First-principles data

Within HSE06 hybrid DFT, rhombohedral cesium hexafluorobromate [R-3m, rhombohedral] (remark: doubtful) is found to have an electron band mass of 1.83 m₀.